Simulation summary

Ti3Nb3Al2 (space group Pmmm)
functional: r2SCAN
colour CIELAB (L*): 82
colour CIELAB (a*): -1
colour CIELAB (b*): 4
colour CIELAB (C*): 5